Relaxed structures from a DFT study of these cases:
- C on O's site with added H near the interface of amorphous SiO2 on amorphous InGaZnO4 (model 2)
- C on O's site near the interface of amorphous SiO2 on amorphous InGaZnO4 (model 2)

They can include metastable forms and reference structures, such as a clean host or a free molecule. Learned potentials proposed many of the starting structures, and made any amorphous part.

A periodic cell (CGa20HIn20O149Si35Zn20, charge -1), relaxed in r2SCAN:
246
Lattice="11 0 0 0 11 0 0 0 26.7144" pbc="T T T"
O 6.997 1.419 0.072
In 8.416 5.781 0.097
In 0.009 8.993 0.06
O 3.521 9.014 0.132
Zn 9.028 1.094 0.193
O 7.247 3.927 0.501
Zn 10.705 3.465 0.612
O 6.723 6.91 0.736
O 6.809 9.483 0.904
Zn 5.927 0.192 0.994
O 9.744 10.489 0.98
Ga 2.551 10.485 1.09
Zn 2.688 7.519 1.232
O 9.717 7.729 1.235
O 3.991 6.18 1.648
O 9.51 2.326 1.731
Zn 2.337 2.522 1.722
O 4.241 0.038 1.75
O 1.434 9.155 1.801
O 0.989 4.017 2.002
O 1.623 0.816 2.116
O 9.084 5.248 2.052
Zn 10.742 6.489 2.287
In 8.507 9.171 2.262
Zn 10.57 0.693 2.427
In 7.9 3.378 2.546
In 5.716 6.646 2.586
O 3.608 3.306 2.842
O 1.528 6.79 2.827
In 2.864 5.202 3.168
O 6.626 1.899 3.272
Ga 4.587 10.217 3.411
O 7.482 7.594 3.45
O 6.765 5.014 3.608
Ga 1.705 8.531 3.633
O 3.63 8.673 3.554
O 8.985 10.736 3.562
O 6.386 10.14 3.739
In 0.083 3.622 3.841
Ga 8.491 5.917 3.78
Zn 4.838 2.333 3.919
Zn 1.921 0.76 4.225
O 0.175 1.622 4.2
O 10.105 6.614 4.283
O 3.876 0.585 4.426
Ga 7.384 0.602 4.399
O 9.126 4.008 4.381
O 4.483 6.196 4.403
O 1.008 9.982 4.624
O 1.655 4.548 4.974
Zn 10.12 0.135 5.147
Zn 6.864 8.631 5.118
Ga 5.769 5.084 5.303
Ga 3.752 7.626 5.438
O 1.912 7.658 5.371
O 4.621 3.569 5.49
O 8.592 1.32 5.63
O 4.992 8.967 5.939
Ga 2.836 3.531 6.019
In 0.092 6.572 6.118
O 6.653 6.694 6.131
O 6.124 0.966 6.246
O 2.402 1.731 6.241
O 8.128 9.571 6.211
In 8.985 3.225 6.399
In 4.262 0.071 6.474
O 7.005 4.199 6.458
Ga 1.049 9.495 6.508
O 10.976 0.073 6.9
O 3.989 6.631 7.07
O 9.478 5.27 7.169
Zn 7.789 0.332 7.268
Zn 6.125 2.652 7.307
O 10.901 3.063 7.305
O 2.686 9.936 7.274
Ga 0.902 1.547 7.354
Ga 7.68 5.773 7.399
C 10.897 8.266 7.431
Zn 5.572 7.748 7.484
Ga 9.071 8.815 7.605
O 2.941 3.951 7.795
O 8.046 2.256 8.143
Ga 3.03 5.726 8.313
O 8.077 7.418 8.444
O 1.2 5.891 8.457
O 4.41 0.634 8.607
Zn 10.887 4.511 8.574
O 8.298 10.132 8.829
Zn 3.329 2.397 8.862
O 1.567 1.407 9.096
O 5.427 3.055 9.065
Ga 0.681 7.645 9.095
O 5.4 8.724 9.059
O 7.197 5.193 9.162
In 3.566 9.712 9.167
H 0.92 10.63 9.425
O 2.497 7.926 9.731
Ga 8.535 2.8 9.814
O 4.113 5.734 9.84
Ga 8.733 6.244 9.851
Ga 5.625 4.647 9.972
O 0.496 9.992 10.039
Zn 9.65 10.718 10.062
O 9.898 1.625 10.245
O 9.506 4.456 10.167
O 10.342 7.202 10.326
In 7.049 8.945 10.257
In 5.264 1.344 10.458
Ga 0.65 2.045 10.556
O 3.637 2.622 10.843
O 1.041 3.815 10.945
O 7.328 2.199 11.132
Ga 3.617 7.132 11.124
O 3.519 10.621 11.082
O 7.878 7.149 11.233
O 6.112 10.622 11.335
O 8.732 9.773 11.57
Ga 2.759 3.941 11.671
O 5.829 4.75 11.82
In 1.627 10.178 11.835
Zn 10.598 4.745 11.921
O 5.268 7.852 11.85
O 0.901 1.144 12.132
O 2.933 5.731 12.251
In 9.643 7.981 12.303
In 7.644 0.438 12.45
O 2.721 8.326 12.409
Zn 6.901 3.413 12.703
In 4.462 9.651 12.743
In 6.66 6.439 12.782
O 10.758 6.335 12.936
Zn 1.453 7.078 13.203
O 0.29 9.139 13.314
O 6.178 1.839 13.502
O 2.677 3.436 13.456
O 10.341 3.501 13.633
O 8.061 4.76 13.555
O 8.965 0.764 13.898
In 0.98 2.166 13.893
O 8.127 7.61 13.875
O 2.417 10.583 13.875
O 5.594 10.481 14.236
In 3.49 5.132 14.256
O 5.284 6.279 14.45
Si 1.119 9.908 14.527
Si 9.169 4.128 14.588
Si 5.605 1.004 14.777
O 0.148 0.103 15.07
O 2.178 6.517 15.113
Si 9.512 0.019 15.186
O 4.154 1.564 15.246
Si 8.151 8.143 15.398
O 8.956 9.527 15.37
O 8.296 3.063 15.458
O 4.016 8.278 15.671
O 1.638 2.529 15.75
O 9.843 5.051 15.766
Si 5.292 7.285 15.755
O 1.413 8.927 15.773
O 6.594 8.195 15.872
O 6.584 1.184 16.074
Si 3.169 2.457 16.137
Si 2.508 7.788 16.075
O 3.891 4.023 16.166
O 9.166 0.813 16.543
Si 7.972 1.892 16.515
O 8.866 7.274 16.541
O 5.091 6.26 16.997
Si 9.396 5.865 17.093
Si 4.645 4.778 17.445
O 3.178 1.982 17.672
O 2.521 7.523 17.656
O 5.911 3.926 17.888
O 8.232 5.104 17.924
O 7.963 2.458 18.028
O 10.567 6.178 18.169
O 0.759 0.793 18.4
Si 7.396 3.87 18.535
O 3.62 4.853 18.665
Si 2.025 1.789 18.779
Si 2.562 7.93 19.219
O 9.886 9.773 19.244
O 1.396 3.2 19.254
O 2.981 9.468 19.465
Si 10.859 0.064 19.552
Si 10.851 6.55 19.727
O 1.119 7.543 19.814
O 2.9 1.098 19.961
O 3.635 7.057 20.036
O 7.375 3.903 20.143
Si 3.787 5.464 20.165
O 9.912 1.141 20.328
O 9.673 7.427 20.433
O 0.119 5.148 20.515
Si 2.559 10.627 20.529
Si 9.29 8.995 20.589
O 0.961 10.54 20.633
Si 1.254 3.99 20.662
O 5.251 5.257 20.737
O 7.697 9.061 20.939
O 2.646 4.742 21.043
Si 6.482 4.456 21.38
Si 9.384 0.598 21.774
O 0.984 2.847 21.77
O 9.82 9.988 21.816
O 7.762 0.545 21.868
O 3.201 10.501 21.974
O 5.847 3.229 22.212
Si 7.241 10.016 22.206
O 7.324 5.468 22.279
O 5.651 9.865 22.3
O 10.028 1.52 22.924
Si 4.409 10.599 23.02
Si 0.461 2.249 23.173
O 4.901 1.087 23.391
O 9.623 4.992 23.396
O 8.806 7.411 23.351
Si 8.264 5.884 23.528
Si 5.31 2.627 23.595
O 7.857 9.745 23.686
O 1.381 1.191 23.999
O 3.948 3.351 24.15
O 0.476 3.47 24.208
O 0.95 5.99 24.26
Si 8.875 8.672 24.373
O 3.888 9.89 24.359
Si 10.783 4.883 24.495
O 6.479 2.847 24.703
O 3.235 7.324 24.777
O 10.319 9.16 24.824
O 7.569 5.648 24.933
Si 2.069 6.356 25.374
O 5.591 8.319 25.443
Si 4.006 8.636 25.365
Si 1.214 1.234 25.634
Si 3.465 3.498 25.692
O 8.156 8.206 25.771
O 2.762 4.938 25.888
O 10.243 4.883 26.039
O 10.787 1.792 26.155
O 2.381 2.339 26.212
O 1.553 10.776 26.233
Si 6.386 2.893 26.331
Si 6.744 8.256 26.547
O 4.775 3.141 26.617
O 1.318 7.136 26.567

A periodic cell (CGa20HIn20O149Si35Zn20, charge -1), relaxed in r2SCAN:
246
Lattice="11 0 0 0 11 0 0 0 26.7144" pbc="T T T"
O 7.019 1.433 0.102
In 8.446 5.79 0.116
In 0.011 8.993 0.056
O 3.524 9.018 0.138
Zn 9.047 1.106 0.204
O 7.27 3.94 0.52
Zn 10.741 3.47 0.622
O 6.745 6.919 0.735
O 6.816 9.495 0.909
O 9.756 10.492 0.982
Zn 5.968 0.225 1.081
Ga 2.564 10.489 1.094
Zn 2.688 7.519 1.225
O 9.732 7.729 1.251
O 3.993 6.191 1.638
Zn 2.385 2.494 1.73
O 4.248 0.035 1.77
O 9.541 2.337 1.751
O 1.434 9.159 1.798
O 1.028 3.991 2.018
O 1.635 0.808 2.144
O 9.11 5.262 2.087
In 8.504 9.168 2.257
Zn 10.58 0.689 2.434
Zn 10.729 6.506 2.355
In 7.92 3.374 2.565
In 5.737 6.613 2.566
O 3.695 3.31 2.776
O 1.527 6.793 2.846
In 2.863 5.17 3.129
O 6.636 1.883 3.262
Ga 4.576 10.222 3.435
O 7.488 7.586 3.45
O 6.78 5.004 3.609
Ga 1.684 8.536 3.603
O 3.597 8.686 3.585
O 8.976 10.726 3.555
O 6.379 10.146 3.726
Ga 8.506 5.915 3.823
Zn 4.849 2.331 3.925
In 0.097 3.594 3.85
O 0.165 1.59 4.234
Zn 1.925 0.781 4.269
Ga 7.378 0.602 4.43
O 9.148 4.008 4.402
O 4.479 6.184 4.372
O 10.102 6.628 4.386
O 3.87 0.592 4.454
O 0.971 9.981 4.645
O 1.71 4.499 4.905
Zn 10.109 0.075 5.134
Zn 6.86 8.631 5.101
Ga 5.761 5.079 5.289
Ga 3.784 7.62 5.399
O 1.909 7.68 5.407
O 4.627 3.559 5.502
O 8.62 1.329 5.623
O 4.996 8.983 5.92
Ga 2.841 3.564 6.043
O 6.62 6.701 6.103
O 6.147 0.976 6.216
O 2.37 1.76 6.249
O 8.109 9.612 6.182
In 10.961 6.581 6.32
In 9.005 3.232 6.426
O 7.014 4.199 6.428
Ga 1.243 9.224 6.382
In 4.301 0.07 6.495
O 10.804 0.268 7.013
O 3.982 6.657 7.04
O 9.425 5.296 7.216
O 2.67 9.977 7.244
Zn 7.803 0.372 7.293
Zn 6.12 2.668 7.283
Ga 0.95 1.647 7.439
O 10.912 3.134 7.353
Ga 7.621 5.78 7.382
Zn 5.545 7.773 7.495
C 10.854 8.46 7.462
Ga 8.973 8.833 7.611
H 10.826 10.456 7.562
O 2.911 4.041 7.802
O 8.033 2.259 8.134
O 1.088 5.998 8.236
Ga 2.942 5.863 8.305
O 8.017 7.432 8.414
O 4.391 0.644 8.591
Zn 10.92 4.541 8.708
Zn 3.356 2.499 8.877
O 8.272 10.151 8.851
O 5.413 3.049 9.034
O 5.349 8.783 9.044
O 1.641 1.478 9.124
O 7.122 5.218 9.128
Ga 0.578 7.901 9.214
In 3.479 9.748 9.178
O 2.512 7.848 9.62
Ga 8.546 2.707 9.826
O 4.067 5.736 9.816
Ga 8.656 6.191 9.826
Ga 5.568 4.64 9.959
Zn 9.724 10.592 10.097
O 9.92 1.529 10.192
O 9.438 4.383 10.174
O 10.3 7.015 10.268
In 6.98 8.948 10.284
O 0.36 9.589 10.252
In 5.231 1.334 10.452
Ga 0.644 2.019 10.555
O 3.683 2.701 10.859
O 1.008 3.831 10.871
O 7.314 2.158 11.126
Ga 3.61 7.133 11.104
O 3.459 10.653 11.074
O 7.848 7.14 11.203
O 6.05 10.627 11.35
O 8.65 9.744 11.593
Ga 2.71 3.962 11.668
O 5.832 4.761 11.793
O 5.259 7.872 11.833
In 1.553 10.16 11.812
Zn 10.558 4.75 11.897
O 0.889 1.152 12.14
O 2.923 5.739 12.243
In 9.651 7.973 12.229
O 2.704 8.321 12.349
In 7.594 0.41 12.473
Zn 6.889 3.413 12.671
In 4.403 9.67 12.738
In 6.65 6.447 12.773
O 10.75 6.336 12.902
Zn 1.422 7.124 13.211
O 0.29 9.069 13.399
O 6.168 1.857 13.507
O 2.599 3.463 13.452
O 8.038 4.76 13.545
O 10.315 3.503 13.615
O 8.142 7.601 13.848
O 2.415 10.553 13.849
O 8.963 0.764 13.877
In 0.938 2.166 13.909
O 5.576 10.496 14.218
In 3.447 5.151 14.251
O 5.26 6.279 14.433
Si 1.126 9.901 14.546
Si 9.147 4.129 14.575
Si 5.59 1.015 14.772
O 0.147 0.115 15.048
O 2.161 6.563 15.113
Si 9.507 0.02 15.167
O 4.137 1.578 15.234
O 8.278 3.063 15.448
Si 8.163 8.136 15.367
O 8.948 9.532 15.357
Si 5.297 7.281 15.739
O 4.029 8.287 15.675
O 1.622 2.531 15.76
O 9.833 5.043 15.755
O 6.605 8.181 15.843
O 1.451 8.988 15.838
O 6.569 1.185 16.073
Si 3.155 2.467 16.135
Si 2.521 7.815 16.092
O 3.873 4.036 16.162
O 9.159 0.816 16.524
Si 7.961 1.891 16.506
O 8.88 7.277 16.521
O 5.101 6.258 16.984
Si 9.393 5.865 17.08
Si 4.643 4.782 17.438
O 3.181 1.988 17.668
O 2.551 7.515 17.668
O 5.905 3.923 17.881
O 8.223 5.11 17.911
O 7.961 2.46 18.019
O 10.562 6.172 18.162
O 0.765 0.791 18.401
Si 7.393 3.873 18.524
O 3.629 4.863 18.668
Si 2.031 1.789 18.776
Si 2.571 7.927 19.229
O 9.895 9.774 19.246
O 1.399 3.198 19.255
O 2.991 9.464 19.478
Si 10.868 0.063 19.554
Si 10.853 6.548 19.718
O 1.12 7.542 19.804
O 2.908 1.098 19.957
O 7.378 3.912 20.134
O 3.636 7.055 20.06
Si 3.793 5.462 20.173
O 9.922 1.141 20.332
O 9.677 7.425 20.429
O 0.126 5.148 20.511
Si 2.569 10.631 20.533
Si 9.297 8.993 20.588
O 0.97 10.543 20.637
Si 1.258 3.989 20.661
O 5.254 5.251 20.754
O 7.703 9.061 20.94
O 2.652 4.734 21.046
Si 6.494 4.454 21.383
Si 9.393 0.595 21.776
O 0.985 2.848 21.772
O 9.827 9.984 21.817
O 7.771 0.545 21.869
O 3.211 10.519 21.98
O 5.875 3.221 22.221
Si 7.248 10.017 22.205
O 7.335 5.462 22.29
O 5.658 9.867 22.304
O 10.037 1.514 22.93
Si 4.42 10.605 23.026
Si 0.468 2.248 23.175
O 4.921 1.087 23.409
O 9.633 4.992 23.407
O 8.813 7.411 23.356
Si 8.274 5.883 23.538
Si 5.337 2.627 23.607
O 7.865 9.747 23.686
O 1.391 1.192 24.004
O 3.975 3.357 24.158
O 0.484 3.466 24.215
O 0.962 5.987 24.263
Si 8.884 8.676 24.372
O 3.893 9.892 24.361
Si 10.795 4.881 24.502
O 6.506 2.846 24.719
O 3.247 7.326 24.784
O 10.332 9.161 24.82
O 7.591 5.654 24.951
Si 2.081 6.357 25.375
O 5.6 8.325 25.449
Si 4.015 8.641 25.37
Si 1.232 1.24 25.639
Si 3.487 3.502 25.697
O 8.171 8.223 25.779
O 2.774 4.939 25.892
O 10.263 4.883 26.051
O 10.808 1.8 26.17
O 2.407 2.337 26.215
O 1.564 10.783 26.243
Si 6.409 2.903 26.346
Si 6.755 8.27 26.549
O 4.798 3.155 26.624
O 1.324 7.138 26.566

A periodic cell (CGa20HIn20O149Si35Zn20, charge +2, net moment 1 μB), relaxed in r2SCAN:
246
Lattice="11 0 0 0 11 0 0 0 26.7144" pbc="T T T"
O 4.764 3.199 0
In 8.41 5.772 0.039
Zn 8.974 1.181 0.128
O 6.979 1.442 0.195
O 3.504 9.067 0.17
O 7.298 3.92 0.536
Zn 10.762 3.546 0.669
O 6.737 6.903 0.7
O 9.642 10.525 0.833
Zn 5.835 0.145 0.943
O 6.74 9.471 0.879
Ga 2.516 10.495 1.134
Zn 2.684 7.54 1.208
O 9.742 7.814 1.229
O 3.989 6.221 1.649
O 4.147 0.176 1.793
Zn 2.458 2.484 1.763
O 1.362 9.228 1.852
O 9.685 2.403 1.979
O 9.118 5.336 2.035
O 1.088 3.987 2.067
Zn 10.528 0.574 2.235
Zn 10.754 6.557 2.246
In 8.485 9.231 2.173
O 1.492 0.871 2.313
In 5.764 6.667 2.525
In 7.959 3.482 2.604
O 1.539 6.833 2.834
O 3.599 3.314 3.003
In 2.847 5.216 3.12
O 6.587 2.138 3.396
O 7.498 7.723 3.394
Ga 4.567 10.408 3.469
O 9.033 10.836 3.461
O 6.852 5.146 3.632
Ga 1.635 8.569 3.612
O 3.553 8.885 3.653
O 6.382 10.334 3.704
In 0.101 3.332 3.776
Ga 8.566 6.054 3.757
Zn 4.829 2.506 4.191
Zn 1.869 0.655 4.263
O 4.55 6.331 4.332
O 10.117 6.875 4.284
Ga 7.376 0.792 4.388
O 9.276 4.089 4.374
O 3.785 0.7 4.576
O 0.843 9.914 4.785
O 1.567 4.65 4.993
Zn 7.002 8.79 5.03
Zn 10.058 0.052 5.117
O 0.513 1.753 5.078
Ga 5.838 5.289 5.318
Ga 3.875 7.783 5.318
O 1.973 7.664 5.352
O 8.663 1.426 5.569
O 4.574 3.889 5.712
In 0.269 6.173 5.876
O 5.125 9.109 5.901
O 6.798 6.889 6.061
O 6.143 1.14 6.156
O 8.263 9.742 6.168
Ga 2.797 3.997 6.276
In 9.054 3.313 6.422
O 7.112 4.35 6.373
In 4.394 0.08 6.519
Ga 1.27 9.062 6.479
O 2.69 2.236 6.853
O 9.619 5.349 6.903
O 4.16 6.768 6.937
O 10.679 0.271 7.048
Ga 0.904 1.729 7.222
Zn 6.132 2.867 7.201
Ga 7.914 5.973 7.239
O 2.72 9.916 7.215
Zn 7.751 0.484 7.277
O 0.453 7.647 7.428
Zn 5.746 7.883 7.41
O 10.816 3.12 7.619
Ga 9.025 9.08 7.716
O 2.124 4.954 7.785
C 10.743 10.137 7.764
O 7.981 2.297 8.126
Ga 3.188 6.339 8.381
O 8.47 7.465 8.364
O 4.535 0.501 8.603
H 0.443 10.233 8.601
Zn 3.284 2.159 8.778
Zn 0.403 4.48 8.821
O 5.283 3.154 8.903
O 7.237 5.353 8.925
O 7.997 10.177 8.936
O 1.526 1.237 8.985
O 5.338 8.55 9.093
In 3.559 9.646 9.138
Ga 0.523 7.645 9.302
O 2.402 7.698 9.418
O 10.677 6.076 9.639
Ga 8.555 2.555 9.847
Ga 5.748 4.694 9.81
O 4.285 5.859 9.795
Ga 8.792 5.937 9.832
O 9.892 1.338 10.152
Zn 9.484 10.488 10.224
In 5.36 1.381 10.363
In 6.902 8.851 10.409
Ga 0.634 1.809 10.462
O 9.119 4.173 10.542
O 10.935 8.969 10.512
O 3.598 2.469 10.717
O 0.987 3.648 10.763
O 3.25 10.421 10.989
O 7.273 1.966 11.111
O 8.107 7.051 11.146
Ga 3.905 6.911 11.319
O 5.858 10.574 11.351
Ga 2.699 3.742 11.604
O 6.022 4.71 11.632
O 8.475 9.675 11.72
In 1.437 9.916 11.758
Zn 10.48 4.533 11.936
O 5.466 7.809 11.93
O 0.834 0.938 12.067
O 3.062 5.491 12.211
O 2.8 8.104 12.267
In 9.662 8.002 12.353
O 10.854 6.312 12.51
Zn 6.997 3.322 12.593
In 7.361 0.261 12.658
In 4.332 9.651 12.738
In 6.847 6.289 12.777
Zn 1.488 6.926 13.177
O 2.585 3.259 13.37
O 0.359 8.92 13.39
O 6.111 1.924 13.567
O 8.097 4.626 13.563
O 10.38 3.423 13.654
O 8.942 0.649 13.849
O 2.45 10.395 13.779
In 0.933 1.982 13.864
O 8.279 7.41 13.886
O 5.662 10.515 14.127
In 3.468 4.918 14.258
O 5.292 6.097 14.326
Si 1.172 9.783 14.542
Si 9.195 4.02 14.628
Si 5.583 1.01 14.81
O 2.178 6.411 15.045
O 0.163 10.996 14.977
Si 9.508 10.912 15.14
O 4.094 1.41 15.284
O 8.987 9.402 15.289
Si 8.19 8.014 15.391
O 8.362 2.939 15.488
O 4.044 8.126 15.537
Si 5.314 7.117 15.626
O 1.612 2.421 15.705
O 6.598 8.061 15.701
O 9.838 5.012 15.756
O 1.488 8.852 15.804
Si 2.556 7.667 16.044
O 6.582 1.123 16.085
O 3.879 3.889 16.146
Si 3.118 2.338 16.165
O 9.167 0.666 16.515
Si 7.997 1.776 16.543
O 8.832 7.195 16.601
O 5.126 6.113 16.882
Si 9.383 5.774 17.126
Si 4.666 4.661 17.419
O 2.618 7.424 17.62
O 3.124 1.913 17.7
O 5.919 3.794 17.868
O 8.228 4.973 17.917
O 7.986 2.331 18.052
O 10.551 6.087 18.192
O 0.72 0.742 18.407
Si 7.397 3.744 18.548
O 3.639 4.793 18.628
Si 1.978 1.73 18.819
Si 2.589 7.867 19.187
O 1.362 3.148 19.282
O 9.82 9.747 19.254
O 3.003 9.405 19.447
Si 10.833 0.001 19.563
Si 10.856 6.513 19.737
O 1.123 7.507 19.734
O 2.852 1.033 19.992
O 3.636 6.988 20.026
Si 3.804 5.398 20.137
O 7.368 3.785 20.154
O 9.941 1.105 20.369
O 9.684 7.396 20.445
Si 2.538 10.54 20.523
O 0.148 5.134 20.558
Si 9.263 8.956 20.605
O 0.942 10.416 20.603
Si 1.262 3.956 20.682
O 5.277 5.195 20.687
O 2.682 4.667 21.029
O 7.669 9.023 20.963
Si 6.49 4.406 21.37
Si 9.386 0.56 21.799
O 0.992 2.833 21.818
O 9.799 9.944 21.839
O 7.76 0.527 21.881
O 3.154 10.432 21.988
O 7.349 5.439 22.233
Si 7.212 10.007 22.202
O 5.841 3.241 22.28
O 5.621 9.879 22.318
O 10.034 1.473 22.965
Si 4.365 10.601 23.017
Si 0.452 2.231 23.201
O 8.799 7.386 23.341
O 4.826 1.1 23.391
O 9.614 4.964 23.42
Si 8.253 5.86 23.498
Si 5.278 2.619 23.635
O 7.814 9.726 23.694
O 1.365 1.195 24.085
O 3.933 3.357 24.229
O 0.462 3.445 24.26
O 0.935 5.985 24.286
Si 8.858 8.663 24.332
O 3.858 9.931 24.396
Si 10.777 4.869 24.506
O 6.435 2.789 24.78
O 3.192 7.356 24.826
O 10.309 9.161 24.767
O 7.537 5.626 24.902
Si 2.04 6.368 25.397
O 5.55 8.312 25.442
Si 3.975 8.67 25.378
Si 1.185 1.295 25.699
Si 3.459 3.532 25.758
O 8.157 8.204 25.759
O 2.731 4.961 25.954
O 10.252 4.894 26.068
O 10.762 1.857 26.262
O 2.378 2.36 26.323
O 1.483 10.842 26.35
Si 6.365 2.908 26.396
Si 6.731 8.249 26.503
O 1.286 7.16 26.598
In 10.975 9.003 26.691

A periodic cell (CGa20HIn20O149Si35Zn20, charge +3), relaxed in r2SCAN:
246
Lattice="11 0 0 0 11 0 0 0 26.7144" pbc="T T T"
O 6.951 1.436 0.121
In 8.353 5.804 0.052
O 3.493 9.159 0.181
O 7.303 3.903 0.488
O 6.624 6.906 0.645
Zn 10.728 3.632 0.67
O 6.719 9.502 0.841
O 9.628 10.617 0.796
Zn 5.79 0.153 0.885
Ga 2.508 10.582 1.166
Zn 2.572 7.678 1.283
O 9.772 7.938 1.256
O 3.859 6.362 1.704
O 4.162 0.203 1.846
Zn 2.388 2.633 1.766
O 1.079 4.166 2.045
O 1.468 9.287 1.988
O 9.752 2.583 2.116
O 9.018 5.453 2.091
In 8.463 9.326 2.121
Zn 10.484 0.729 2.183
O 1.496 0.961 2.28
Zn 10.627 6.695 2.403
In 5.672 6.75 2.503
In 7.915 3.594 2.579
O 3.543 3.415 3.027
O 1.43 6.949 3.08
In 2.784 5.332 3.187
O 7.413 7.805 3.235
O 9.052 10.916 3.428
O 6.641 2.213 3.483
O 6.664 5.129 3.507
Ga 4.607 10.484 3.51
In 10.984 3.557 3.706
O 6.418 10.42 3.743
Ga 1.666 8.67 3.788
Ga 8.342 6.165 3.941
O 3.549 9.02 3.968
Zn 4.832 2.588 4.133
Zn 1.963 0.768 4.191
O 9.943 7.034 4.32
Ga 7.493 0.859 4.405
O 9.17 4.236 4.446
O 4.464 6.445 4.412
O 3.876 0.789 4.667
O 0.609 1.957 4.896
Zn 7.149 8.779 4.926
O 0.938 10.073 4.911
O 1.468 4.787 5.041
Zn 10.072 10.829 5.136
Ga 5.781 5.293 5.24
Ga 3.926 7.907 5.55
O 8.874 1.435 5.594
O 7.17 6.686 5.587
O 4.509 3.931 5.695
O 1.867 7.757 5.721
In 0.161 6.395 5.85
O 5.505 9.017 5.967
O 8.587 9.684 5.966
O 6.402 1.103 6.227
Ga 2.764 4.173 6.259
In 9.029 3.402 6.429
O 7.02 4.315 6.402
In 4.733 10.968 6.481
Ga 0.769 1.999 6.738
Ga 1.388 9.374 6.709
O 2.546 2.441 6.953
O 9.612 5.461 6.966
O 4.44 6.769 7.031
O 3.235 9.597 7.012
O 10.86 0.462 7.213
Ga 7.833 5.917 7.178
Zn 8.141 0.531 7.301
Zn 6.209 2.791 7.274
O 10.74 8.149 7.484
Ga 8.969 8.834 7.522
Zn 5.932 7.988 7.57
O 10.79 3.195 7.651
O 2.142 5.14 7.781
O 7.786 7.573 8.123
C 0.651 10.71 8.1
O 8.045 2.335 8.163
Ga 3.271 6.466 8.379
O 4.547 0.555 8.551
Zn 3.412 2.254 8.615
O 8.364 10.125 8.736
Zn 0.492 4.535 8.794
H 10.957 10.195 8.765
O 1.49 0.536 8.932
O 5.28 3.157 8.932
O 7.338 5.206 8.94
O 2.225 7.831 9.104
In 3.513 9.733 9.108
Ga 0.378 7.708 9.225
O 5.266 8.603 9.241
O 10.582 6.096 9.533
Ga 5.772 4.7 9.803
O 4.314 5.905 9.816
Ga 8.595 2.468 9.89
Ga 8.804 5.687 9.959
O 9.941 1.26 10.141
Zn 9.5 10.422 10.288
In 5.314 1.31 10.39
Ga 0.715 1.631 10.36
In 6.876 8.732 10.484
O 3.445 2.306 10.566
O 1.008 3.502 10.622
O 10.904 8.905 10.589
O 9.161 4.03 10.694
O 3.293 10.373 11.028
O 7.262 1.885 11.1
O 8.135 6.95 11.123
Ga 4.029 6.79 11.44
O 5.873 10.522 11.367
Ga 2.684 3.635 11.537
O 6.049 4.665 11.624
O 8.437 9.577 11.703
In 1.477 9.816 11.751
O 0.868 0.838 12.015
Zn 10.562 4.382 12.013
O 5.546 7.731 12.042
O 3.099 5.357 12.195
O 2.843 8 12.217
In 9.707 7.9 12.321
O 10.924 6.203 12.418
Zn 7.016 3.245 12.588
In 7.353 0.192 12.683
In 6.907 6.185 12.842
In 4.351 9.583 12.764
Zn 1.515 6.844 13.171
O 2.595 3.119 13.287
O 0.393 8.8 13.381
O 6.093 1.873 13.572
O 8.136 4.523 13.568
O 10.425 3.325 13.697
O 8.97 0.577 13.821
In 0.963 1.845 13.841
O 2.456 10.3 13.776
O 8.378 7.298 13.876
O 5.677 10.46 14.139
In 3.447 4.77 14.254
O 5.281 5.958 14.302
Si 1.18 9.679 14.54
Si 9.227 3.933 14.657
Si 5.586 0.955 14.828
O 2.189 6.31 15.021
O 0.17 10.9 14.953
Si 9.511 10.839 15.127
O 4.095 1.329 15.31
O 8.975 9.334 15.254
Si 8.214 7.928 15.369
O 8.386 2.855 15.5
O 4.053 8.02 15.484
Si 5.318 7.004 15.584
O 6.608 7.946 15.592
O 1.632 2.375 15.659
O 9.845 4.952 15.768
O 1.497 8.749 15.795
Si 2.574 7.567 16.028
O 6.595 1.062 16.089
O 3.885 3.811 16.148
Si 3.116 2.266 16.184
O 9.175 0.586 16.505
Si 8.011 1.702 16.564
O 8.826 7.134 16.605
O 5.157 6.029 16.861
Si 9.37 5.711 17.141
Si 4.674 4.593 17.424
O 2.654 7.354 17.603
O 3.082 1.868 17.718
O 5.907 3.702 17.881
O 8.2 4.9 17.892
O 7.995 2.26 18.067
O 10.514 6.031 18.223
O 0.671 0.737 18.415
Si 7.389 3.674 18.558
O 3.634 4.764 18.614
Si 1.933 1.71 18.843
Si 2.578 7.841 19.161
O 1.34 3.139 19.3
O 9.752 9.752 19.272
O 2.992 9.383 19.406
Si 10.795 10.982 19.573
O 1.093 7.516 19.669
Si 10.842 6.51 19.75
O 2.802 1.004 20.011
O 3.597 6.962 20.029
Si 3.808 5.377 20.123
O 7.37 3.744 20.161
O 9.944 1.104 20.4
O 9.676 7.399 20.464
Si 2.507 10.493 20.503
O 0.179 5.154 20.589
O 5.307 5.213 20.618
Si 9.232 8.954 20.635
O 0.912 10.348 20.571
Si 1.269 3.953 20.702
O 2.714 4.622 21.031
O 7.641 9.019 21.005
Si 6.483 4.41 21.352
Si 9.369 0.564 21.823
O 0.978 2.844 21.845
O 7.743 0.536 21.894
O 9.778 9.947 21.863
O 3.117 10.368 21.968
O 7.347 5.434 22.219
Si 7.181 10.023 22.227
O 5.771 3.28 22.254
O 5.592 9.908 22.345
O 10.004 1.491 22.992
Si 4.31 10.621 23.003
Si 0.419 2.26 23.226
O 4.725 1.145 23.326
O 8.758 7.41 23.339
O 9.612 5.009 23.414
Si 8.232 5.874 23.492
Si 5.205 2.648 23.601
O 7.778 9.754 23.726
O 1.322 1.222 24.121
O 3.878 3.395 24.229
O 0.429 3.479 24.283
O 0.922 6.026 24.328
Si 8.823 8.677 24.339
O 3.797 9.996 24.402
Si 10.757 4.914 24.518
O 6.38 2.795 24.734
O 10.265 9.207 24.766
O 7.514 5.628 24.893
O 3.163 7.414 24.863
Si 2.023 6.419 25.441
O 5.521 8.397 25.406
Si 3.94 8.74 25.388
Si 1.142 1.341 25.729
Si 3.429 3.575 25.762
O 8.135 8.191 25.77
O 2.722 5.011 25.987
O 10.208 4.95 26.072
O 10.709 1.906 26.29
O 2.333 2.413 26.342
Si 6.34 2.92 26.348
O 1.429 10.884 26.392
Si 6.686 8.265 26.477
Zn 8.908 1.121 26.605
O 1.259 7.229 26.632
O 4.746 3.219 26.701
In 10.965 9.062 26.671
